Simulation summary

MgIn<sub>2</sub>S<sub>4</sub> (#166) | HSE06 hybrid DFT | HSE06 conduction-band complexity factor 3.1 | effective mass m* of electrons along the axis of smallest mass from the HSE06 hybrid functional 0.32 m_e | HSE06 conduction-band effective mass in the heavy-mass direction 0.42 m_e | minimum same-k energy spacing from the lowest conduction band to the next near the conduction band minimum in HSE06 1.09 eV | assured electron Fermi-surface complexity factor N<sub>v</sub>*K* at the HSE06 level 3.1 | assured DOS mass m<sub>d</sub>* for electrons from HSE06 0.75 m_e